Simulation summary

harmonic transition-state theory on optB88-vdW//rev-vdW-DF2 gives cyclo[C(O)CHCHCHCHCH]* → cyclo[CCHCHCHCHCH]* + O* on Rh(100) (remark: the same calculation in rev-vdW-DF2 missed its lab check on barriers) a log10 of the forward rate constant in s⁻¹ (200 °C) of -3.2, a log10 of the forward rate constant in s⁻¹ (300 °C) of -0.4, a log10 of the forward rate constant in s⁻¹ (400 °C) of 1.6 and a log10 of the backward rate constant in s⁻¹ (300 °C, per site at unit coverages) of 4.7. harmonic transition-state theory on optB88-vdW//rev-vdW-DF2 predicts that CHCHCCHCCH* + O* → CHCHCCHCC* + OH* on Ir(100) (remark: the same calculation in rev-vdW-DF2 missed its lab check on barriers) has a log10 of the forward rate constant in s⁻¹ (200 °C, per site at unit coverages) of 1.5, a log10 of the forward rate constant in s⁻¹ (300 °C, per site at unit coverages) of 3.5, a log10 of the forward rate constant in s⁻¹ (400 °C, per site at unit coverages) of 5.0 and a log10 of the backward rate constant in s⁻¹ (300 °C, per site at unit coverages) of 5.2. harmonic transition-state theory on r2SCAN+rVV10//rev-vdW-DF2 predicts that the reaction NH3* → NH2* + H* on Mo(321) precovered with 2.4 (Cp) per nm² (1.67 nm² cell) (remark: the same calculation in rev-vdW-DF2 missed its lab check on clean surfaces' barriers; the layer has a lower arrangement that the search missed) has a log10 of the forward rate constant in s⁻¹ (200 °C) of 7.1, a log10 of the forward rate constant in s⁻¹ (300 °C) of 8.1 and a log10 of the forward rate constant in s⁻¹ (400 °C) of 8.8.